DFT results

Sr2SnO4 (Cmce, No. 64), Zr incorporated on the Sr sublattice (Zr_Sr), substitution level 1/8; DFT (PBEsol); lattice constant a: 5.871 Å; lattice constant b: 12.58 Å; lattice constant c: 5.763 Å; mean distance from the doped site to its 8 nearest neighbours: 2.431 Å; change in volume per atom: 2.768 %
FeSbSe (P21/c), (010) surface, 12.1 Å film; DFT (r2SCAN); electron affinity: 4.59 eV
VWRhPt (Pmmm, No. 47), Cu incorporated on the Pt sublattice (Cu_Pt), substitution level 1/8; DFT (r2SCAN); lattice constant a: 3.786 Å; lattice constant b: 3.830 Å; lattice constant c: 3.917 Å; mean distance from the doped site to its 12 nearest neighbours: 2.697 Å; change in volume per atom: -0.626 %
Mg2InBi (P4/mmm, No. 123), Sn incorporated on the Bi sublattice (Sn_Bi), substitution level 1/8; DFT (PBEsol); substitution energy: -0.02 eV
La10Ge3As3 (P31m, No. 157); DFT (PBEsol); density of states within about 0.4 eV of the Fermi level: 1.013 states/eV per atom
La2RhPdGe4 (110) (Amm2, No. 38), 6.2 Å thin film; DFT (PBEsol); density of states within about 0.2 eV of the Fermi level: 0.537 states/eV per atom
ordered Rb0.5K0.5SrI3 (R3, No. 146), Se incorporated on the I sublattice (Se_I) (site 1 of 2), substitution level 1/18; mBJ; net spin moment of the cell: 1 μB; largest spin moment on one atom: 0.595 μB
ordered Sn1.5Si2.5GeC3 (P1, No. 1), Pb incorporated on the Si sublattice (Pb_Si) (site 5 of 5), substitution level 1/10; DFT (r2SCAN) (remark: doubtful: the cells may differ in a second way, such as a distortion that only some of them made, so their differences needn't come from the stated change); lattice constant a: 3.372 Å; lattice constant b: 6.448 Å; lattice constant c: 11.89 Å; mean distance from the doped site to its 4 nearest neighbours: 2.452 Å; change in volume per atom: 5.133 %
Pt3TeSSe4 (P3m1, No. 156), Fe incorporated on the Te sublattice (Fe_Te), substitution level 1/4; r²SCAN-L; density of states within about 0.4 eV of the Fermi level: 0.281 states/eV per atom; spin polarisation near the Fermi level: 1.48 %; net spin moment of the cell: 4.059 μB; largest spin moment on one atom: 3.335 μB
SrPdRhGe2 (I-4m2, No. 119), neutral Sr-site vacancy (V_Sr), calculated in a cell of 25 atoms; hybrid DFT (HSE06); density of states within about 0.4 eV of the Fermi level: 0.461 states/eV per atom
B2 YAl; hybrid DFT (HSE06); density of states within about 0.4 eV of the Fermi level: 0.295 states/eV per atom
Ta3Ni (Pm-3n, No. 223), Co incorporated on the Ni sublattice (Co_Ni), substitution level 1/8; hybrid DFT (HSE06); density of states within about 0.4 eV of the Fermi level: 0.703 states/eV per atom